The etch step (*O)SiF3 + HF(g) + HF(g) → *OH + HF(g) + SiF4(g) (HF breaking the last Si-O back bond, with a second HF as the proton's relay; once the site has reacted with 1 HF) on (0001) face of alpha-quartz SiO2 bearing 9.7 fluorine atoms per square nanometer (periodic slab with a lateral area of 1.44 nm²) was studied in r2SCAN+rVV10, where its change in the cell's outward dipole (after the step, with any gaseous product gone, from the surface before the step) equals 0.14 e Å.
Within r2SCAN+rVV10, the etch step (*N)2(*NCl)GaCl → the surface without it + GaCl(g) (GaCl leaving; once the site has reacted with 1 Cl2) on bare GaN(10-10) (0.99 nm² cell) (remark: it's only for a move to another site; the saddle may be that of another motion) is found to have a change in the cell's outward dipole (at the transition state, from the surface before the step) of 0.33 e Å.
Within r2SCAN+rVV10, the reaction Hf(NMe2)4 → Hf(NMe2)3* + NMe2* (dissociative adsorption) on adsorbate-free amorphous HfO2 (periodic cell with a 1.19 nm² cross section) (remark: one patch of a glass that a learned potential made; the saddle covers only a later part of the step; the saddle may be that of another motion) is found to have a change in the cell's outward dipole (at the transition state, from the surface before the step) of 0.85 e Å.
Within r2SCAN+rVV10, the etch step (*N)SnF3 + HF(g) → *NH + SnF4(g) (HF breaking the last Sn-N back bond; once the site has reacted with 2 HF; Sn in place of the reacting Si atom; the site also has a dative bond to *NH; the site also has a dative bond to *NH2) on β-Si3N4(0001) with 6.0 NH2 and 6.0 NH per nm² (1.50 nm² cell) is found to have a change in the cell's outward dipole (after the step, with any gaseous product gone, from the surface before the step) of 0.67 e Å.
Within r2SCAN+rVV10, the etch step (*Ge)GeF3 + HF(g) + HF(g) → *GeH + GeF4(g) + HF(g) (HF breaking the last Ge-Ge back bond, with a second HF as the proton's relay; once the site has reacted with 2 HF) on (2×1)-reconstructed Ge(100) surface with each dimer atom capped by a single H (periodic slab with a lateral area of 1.28 nm²) (remark: other bonds change too; the saddle covers only part of the step) is found to have a change in the cell's outward dipole (at the transition state, from the surface before the step) of -0.18 e Å.
Within r2SCAN+rVV10, the etch step (*GeH)(*Si)2SiF + HF(g) + H2O(g) → (*Si)2SiF2 + *GeH2 + H2O(g) (HF breaking the Si-Ge dimer bond, with H2O as the proton's relay) on dimerized Si0.5Ge0.5(100)-(2×1) with all dimer atoms singly capped by hydrogen (silicon atom with starting bonds of 1.62 Å to fluorine, 2.35 and 2.36 Å to silicon and 2.46 Å to germanium, losing the 2.46 Å bond, 1.22 nm² simulation cell) (remark: one random arrangement of the alloy) is found to have a change in the cell's outward dipole (after the step, with any gaseous product gone, from the surface before the step) of -0.01 e Å.
The reaction CH3* + H* → CH4(g) (recombinative desorption) at two neighbouring top atoms (Si-CH3 and Si-H) on otherwise hydrogen-terminated 4H-SiC(0001) surface (periodic cell with a 0.98 nm² cross section) was studied in r2SCAN+rVV10, where its change in the cell's outward dipole (at the transition state, from the surface before the step) equals 0.13 e Å and its change in the cell's outward dipole (after the step, with any gaseous product gone, from the surface before the step) equals -0.12 e Å.
The reaction GeH3C4H9(g) → GeH2C4H9* + H* (dissociative adsorption) at the two atoms of one dimer (bare Si and bare Si) on 2×1-reconstructed Si(001) with all other surface sites terminated by H (periodic cell with a 2.36 nm² cross section) was studied in r2SCAN+rVV10, where its change in the cell's outward dipole (at the transition state, from the surface before the step) equals 0.51 e Å, its Hirshfeld charge of the reacting Ge atom (at the transition state) equals 0.34 e, its Hirshfeld charge of the reacting H atom (at the transition state) equals -0.06 e and its change in the cell's outward dipole (with the products adsorbed, from the surface before the step) equals 0.19 e Å.
Within r2SCAN+rVV10, the reaction NH3(g) → NH2* + H* (dissociative adsorption; NH2 goes to the Al rest atom and H to the Al adatom) at an adatom and the nearest rest atom (bare Al and bare Al) on bare AlN(0001) with a (2×2) Al adatom reconstruction (periodic cell with a 1.00 nm² cross section) is found to have a change in the cell's outward dipole (at the transition state, from the surface before the step) of 0.14 e Å, a Hirshfeld charge of the reacting N atom (at the transition state) of -0.27 e, a Hirshfeld charge of the reacting H atom (at the transition state) of -0.03 e and a change in the cell's outward dipole (with the products adsorbed, from the surface before the step) of 0.08 e Å.
The etch step HCl(g) → Cl (on 1 Al) + H (on 1 O) (HCl splitting its H-Cl bond, starting over Al and O) on amorphous Al2O3 surface with 7.2 fluorine atoms per square nanometer (periodic slab with a lateral area of 1.11 nm²) was studied in r2SCAN+rVV10 (remark: a surface atom is also pulled from its site; one patch of a glass that a learned potential made; the product has a lower form; the surface is metastable, as it has a lower form), where its change in the cell's outward dipole (with the products adsorbed, from the surface before the step) equals -0.09 e Å.
Within r2SCAN+rVV10, the reaction As2(g) → As2* (adsorption of a growth species) on H-covered GaP(001)-2×2 (one H on each dimer, 1.18 nm² cell) is found to have a change in the cell's outward dipole (with the molecule adsorbed, from the slab before adsorption) of -0.03 e Å.
Within r2SCAN+rVV10, the reaction MoO2Cl2 → MoO2Cl* + Cl* (dissociative adsorption) on adsorbate-free amorphous InGaZnO4 (periodic cell with a 1.16 nm² cross section) (remark: one patch of a glass that a learned potential made) is found to have a change in the cell's outward dipole (with the products adsorbed, from the surface before the step) of -0.51 e Å.